Task: estimate the r2SCAN+rVV10 result for CrWMn₂O₈ (chromium tungsten manganese oxide) in Amm2 (SL with (m, n) = (1, 1)).
Answer: largest spin moment on one atom 4.137 μB

Q: What does PBEsol+SOC give for HoOH in F4̄3m?
A: The largest spin moment on one atom is 3.708 μB and the largest orbital moment on one atom, in size is 3.271 μB.

Q: What does r2SCAN meta-GGA give for NaTmS₂ (sodium thulium sulfide) in R3̄m?
A: The largest spin moment on one atom is 1.843 μB.

Q: What does HSE06 hybrid DFT give for paramontroseite VO₂?
A: The largest spin moment on one atom is 0.884 μB.